At the HSE12 level, Pb5Ge6C (space group Pm) (on the lattice of Sn5Ge6C) shows a calculated electronic band gap of 0.00 eV.